Calculated properties

## Xe + Ba system (two neutral atoms in free space), lowest electronic state found, head-on collision, vs. center-of-mass energy
scalar-relativistic PBE0 results
remark: not checked against measurements
distance of closest approach at 1000 eV: 0.755 Å
distance of closest approach at 3000 eV: 0.539 Å

## Na + Rh system (two neutral atoms in free space), lowest electronic state found, head-on collision, vs. center-of-mass energy
scalar-relativistic r2SCAN results
remark: not checked against measurements
distance of closest approach at 1000 eV: 0.4948 Å
distance of closest approach at 3000 eV: 0.3265 Å